First-principles data

formula & symmetry & case & theory & result & lab value \\
\hline
ordered Mg0.75Cd0.25O & Pmmm & - & HSE06 hybrid DFT & atomic volume 10.4 Å^3/atom & - \\
Cd2Al2Se3Te2 & P-3m1 & - & r2SCAN+D3(BJ) & wavenumber of the lowest-lying optical phonon at the Brillouin zone centre (negative if imaginary) 28.63 1/cm & - \\
InGa3Al2As6 & P3m1 & - & DFT (PBEsol) & atomic volume 23.6 Å^3/atom & - \\
Mg4TaNbN6 & Cm & pressure: 2.5 GPa & HSE06 hybrid DFT & theoretical lowest direct band-gap energy E_dir 2.872 eV & - \\
GaAlSeS & P3m1 & - & MS0 & direction-averaged hole mass mh (harmonic mean) 0.529 m0 & - \\
AgCdIrH6 & F-43m & - & DFT (PBEsol) & E_form 0.00 eV atom⁻¹ & - \\
TiGeO4 & I41/a & - & DD-r2SCANH+SOC & theoretical lowest direct band-gap energy E_dir 4.627 eV & - \\
rock-salt PbSe & Fm-3m & at 6 GPa & HLE17 & theoretical lowest direct band-gap energy E_dir 0.869 eV & PbSe (rocksalt, Fm-3m) at ambient pressure: smallest direct gap 0.29 eV (300 K, direct) \\
KNa2TlBrCl3 & Pm & +1.5% biaxial strain in the (001) plane & HSE06 hybrid DFT & wavenumber of the lowest-lying optical phonon at the Brillouin zone centre (negative if imaginary) 44.87 1/cm & - \\
Ti2Cd & C2/m & - & PBEsol+DMFT & maximum PM-phase persistent d-shell moment 0.136 Bohr magnetons; largest instantaneous d-electron local moment 1.698 Bohr magnetons; quasiparticle mass enhancement factor m*/mb 1.193 & - \\
Zn2Al2Se5 & P-3m1 & - & SevenNet-l3i5+D3(BJ) (machine-learned potential) & bulk modulus K 38 GPa & - \\
CaCuO2 & P4/mmm & +1% uniaxial strain along [100] & PBEsol+DMFT & theoretical band gap Eg 0.00 eV & unstrained CaCuO2 (P4/mmm): band gap 1.5 eV \\
RbNaZnO2 & C2/c & - & HSE06 hybrid DFT & E_form -1.35 eV atom⁻¹ & - \\
NiAs-type VS & P63/mmc & - & DFT (PBEsol) & wavenumber of the lowest-lying optical phonon at the Brillouin zone centre (negative if imaginary) 208.0 1/cm & - \\
CsBaF3 & R3c & - & SevenNet-0 (machine-learned potential) & E_form -3.35 eV atom⁻¹ & - \\
Nb5CN4 & P-6m2 & - & DFT (PBEsol) & bulk modulus K 326 GPa & - \\